| Crystal | Space group | Method | Electronic DOS at the Fermi energy [per eV per atom] |
|---|---|---|---|
| ZrWB2 | Amm2 | r2SCAN meta-GGA | 0.18 |
| tetragonal La2MgAg4Sn3 | P-4m2 | r2SCAN meta-GGA | 0.37 |
| monoclinic NiRhPd | Cm | r2SCAN meta-GGA | 1.04 |
| monoclinic La2CoCuAg | P21/m | r2SCAN meta-GGA | 0.70 |